Simulation summary

Task: estimate the GGA-PBEsol result for Hf2NbRh6Zn3 (Immm) (-0.75% strain applied along the [010] axis) (remark: without LO-TO splitting).
Answer: highest zone-center phonon frequency 224 cm-1

Task: estimate the PET-OMat-S (machine-learned potential) result for TlGeSbBr6 (P312) (remark: without LO-TO splitting).
Answer: highest zone-center phonon frequency 171 cm-1